Computed values

1. In-Ga-Zn oxide (amorphous, 10:1:1 metal atomic ratio), In atom (bonded to 5 O; 3.80 Å from the defect) at an O vacancy holding one H (charge -1; as H on metal; the missing O was bonded to 4 In; nearest metals In at 2.0 Å, In at 2.4 Å, Zn at 2.6 Å, In at 2.8 Å and In at 2.8 Å): LAK on r2SCAN geometries (remark: such values missed their lab check, which had only other elements; a learned potential made the glass; it may ionize in a larger cell; metals trap two of the electrons, and in HSE06 such forms are almost never as stable as charge +1; includes a lasting rearrangement of the glass) ¹¹⁵In quadrupole coupling C_Q (eQV_zz/h) 192 MHz
2. amorphous In-Ga mixed oxide with a molar In-to-Ga ratio of 1:2, In atom (with a share of the trapped electrons; neighbours O at 2.09, 2.12, 2.25 and 2.30 Å; nearest metal In at 2.82 Å; 2.74 Å from the defect) at interstitial H (charge -1; as a hydroxyl; nearest metals Ga at 2.5 Å, Ga at 2.6 Å, In at 2.7 Å, In at 3.2 Å and Ga at 3.2 Å): r2SCAN meta-GGA (remark: such values missed their lab check, which had only other elements; a learned potential made the glass; metals trap two of the electrons, and in HSE06 such forms are almost never as stable as charge +1; the sign means little, as η is near 1) ¹¹⁵In quadrupole coupling C_Q (eQV_zz/h) 186 MHz, electric-field-gradient (EFG) asymmetry η 0.87
3. amorphous In-Ga mixed oxide with a molar In-to-Ga ratio of 3:1, In atom (bonded to 6 O at 2.07 to 2.50 Å), quenched sample no. 7, free of defects: HSE06 on r2SCAN geometries (remark: such values missed their lab check, which had only other elements; a learned potential made the glass) ¹¹⁵In quadrupole coupling C_Q (eQV_zz/h) 266 MHz
4. amorphous In-Ga mixed oxide with a molar In-to-Ga ratio of 2:1, In atom (with a share of the trapped electrons; neighbours O at 2.15, 2.22, 2.23 and 2.55 Å; nearest metal In at 3.05 Å; 1.82 Å from the defect) at an O vacancy with one H 4.3 Å away (charge -1; as H on metal; the missing O was bonded to 2 In and 1 Ga; the metals nearest to the vacant site are In at 1.8 Å, In at 2.0 Å, In at 2.2 Å, In at 2.3 Å and In at 3.8 Å): HSE06 on r2SCAN geometries (remark: such values missed their lab check, which had only other elements; a learned potential made the glass; it may ionize in a larger cell; metals trap two of the electrons, and in HSE06 such forms are almost never as stable as charge +1) ¹¹⁵In quadrupole coupling C_Q (eQV_zz/h) 335 MHz, electric-field-gradient (EFG) asymmetry η 0.66
5. amorphous In-Zn mixed oxide with a molar In-to-Zn ratio of 1:2, In atom (bonded to 6 O; to 5 O without the defect; 3.42 Å from the defect) at an O vacancy (charge +2; the missing O was bonded to 1 In and 3 Zn; nearest metals Zn at 2.3 Å, In at 2.4 Å, Zn at 2.8 Å, Zn at 2.9 Å and Zn at 3.0 Å): HSE06 on r2SCAN geometries (remark: such values missed their lab check, which had only other elements; a learned potential made the glass; the sign means little, as η is near 1) ¹¹⁵In quadrupole coupling C_Q (eQV_zz/h) -295 MHz
6. In-Ga-Zn oxide (amorphous, 1:2:1 metal atomic ratio), In atom (bonded to 5 O; 3.77 Å from the defect) at an O vacancy with one H 3.9 Å away (charge -1; as H on metal; the missing O was bonded to 1 In, 2 Ga and 1 Zn; the metals nearest to the vacant site are Ga at 1.8 Å, In at 2.0 Å, In at 2.2 Å, Zn at 2.5 Å and In at 3.2 Å): HSE06 on r2SCAN geometries (remark: such values missed their lab check, which had only other elements; a learned potential made the glass; the structure isn't a minimum in HSE06; metals trap two of the electrons, and in HSE06 such forms are almost never as stable as charge +1) ¹¹⁵In quadrupole coupling C_Q (eQV_zz/h) -268 MHz
7. amorphous In-Zn mixed oxide with a molar In-to-Zn ratio of 2:1, In atom (bonded to 5 O; 3.04 Å from the defect) at interstitial H (charge +1; as a hydroxyl; nearest metals In at 2.5 Å, In at 2.6 Å, Zn at 2.7 Å, In at 2.8 Å and Zn at 2.9 Å): r2SCAN meta-GGA (remark: such values missed their lab check, which had only other elements; a learned potential made the glass; the sign means little, as η is near 1) ¹¹⁵In quadrupole coupling C_Q (eQV_zz/h) -115 MHz, electric-field-gradient (EFG) asymmetry η 0.99
8. a-InGaZnO4, In atom (bonded to 5 O; 3.20 Å from the defect) at an O vacancy holding one H (charge -1; as H on metal; the missing O was bonded to 3 In; nearest metals In at 1.7 Å, In at 1.8 Å, In at 2.2 Å, Zn at 3.1 Å and In at 3.2 Å): r2SCAN meta-GGA (remark: such values missed their lab check, which had only other elements; a learned potential made the glass; it may ionize in a larger cell; metals trap two of the electrons, and in HSE06 such forms are almost never as stable as charge +1; the sign means little, as η is near 1) ¹¹⁵In quadrupole coupling C_Q (eQV_zz/h) -195 MHz, electric-field-gradient (EFG) asymmetry η 0.96
9. a-In2O3, In atom (bonded to 5 O at 2.00 to 2.18 Å), quenched sample no. 7, free of defects: r2SCAN meta-GGA (remark: such values missed their lab check, which had only other elements; a learned potential made the glass) ¹¹⁵In quadrupole coupling C_Q (eQV_zz/h) 331 MHz, electric-field-gradient (EFG) asymmetry η 0.48
10. amorphous In-Ga oxide (In:Ga = 1:5), In atom (bonded to 5 O at 2.08 to 2.13 Å), defect-free, quenched sample 7: r2SCAN meta-GGA (remark: such values missed their lab check, which had only other elements; a learned potential made the glass) ¹¹⁵In quadrupole coupling C_Q (eQV_zz/h) 161 MHz, electric-field-gradient (EFG) asymmetry η 0.15
11. amorphous In-Ga-Zn oxide (In:Ga:Zn = 2:1:3), In atom (bonded to 5 O; to 6 O without the defect; 2.48 Å from the defect) at an O vacancy holding two H (charge 0; as two H on metals; the missing O was bonded to 3 In and 1 Zn; nearest metals In at 2.0 Å, Zn at 2.3 Å, In at 2.5 Å, In at 2.5 Å and Zn at 2.6 Å): LAK on r2SCAN geometries (remark: such values missed their lab check, which had only other elements; a learned potential made the glass) ¹¹⁵In quadrupole coupling C_Q (eQV_zz/h) 210 MHz
12. amorphous In-Ga-Zn oxide (In:Ga:Zn = 3:2:1), In atom (bonded to 5 O at 2.04 to 2.17 Å), defect-free, quenched sample 8: r2SCAN meta-GGA (remark: such values missed their lab check, which had only other elements; a learned potential made the glass) ¹¹⁵In quadrupole coupling C_Q (eQV_zz/h) -212 MHz, electric-field-gradient (EFG) asymmetry η 0.87
13. In-Ga-Zn oxide (amorphous, 1:1:4 metal atomic ratio), In atom (bonded to 5 O; 3.66 Å from the defect) at an O vacancy with one H 2.9 Å away (charge -1; as H on metal; the missing O was bonded to 4 Zn; the metals nearest to the vacant site are Zn at 1.1 Å, Zn at 1.6 Å, Zn at 2.2 Å, Zn at 3.2 Å and Zn at 3.3 Å): LAK on r2SCAN geometries (remark: such values missed their lab check, which had only other elements; a learned potential made the glass; metals trap two of the electrons, and in HSE06 such forms are almost never as stable as charge +1; includes a lasting rearrangement of the glass) ¹¹⁵In quadrupole coupling C_Q (eQV_zz/h) -239 MHz
14. In-Ga-Zn oxide (amorphous, 3:1:2 metal atomic ratio), In atom (bonded to 5 O; 3.59 Å from the defect) at interstitial H (charge -1; as H on metal; nearest metals In at 1.8 Å, Zn at 2.0 Å, Ga at 2.7 Å, In at 2.8 Å and Zn at 2.9 Å): HSE06 on r2SCAN geometries (remark: such values missed their lab check, which had only other elements; a learned potential made the glass; usually not the lowest form at this charge; includes a lasting rearrangement of the glass) ¹¹⁵In quadrupole coupling C_Q (eQV_zz/h) 141 MHz
15. In-Ga-Zn oxide (amorphous, 4:1:1 metal atomic ratio), In atom (bonded to 6 O at 2.10 to 2.21 Å), quenched sample no. 7, free of defects: r2SCAN meta-GGA (remark: such values missed their lab check, which had only other elements; a learned potential made the glass) ¹¹⁵In quadrupole coupling C_Q (eQV_zz/h) -102 MHz, electric-field-gradient (EFG) asymmetry η 0.57
16. In-Ga-Zn oxide (amorphous, 2:3:1 metal atomic ratio), In atom (bonded to 5 O; 3.98 Å from the defect) at an O vacancy holding two H (charge +2; as one H on metal and a hydroxyl; the missing O was bonded to 1 In and 2 Ga; nearest metals Ga at 1.8 Å, In at 2.2 Å, Ga at 2.5 Å, Ga at 3.4 Å and Ga at 3.8 Å): HSE06 on r2SCAN geometries (remark: such values missed their lab check, which had only other elements; a learned potential made the glass) ¹¹⁵In quadrupole coupling C_Q (eQV_zz/h) 223 MHz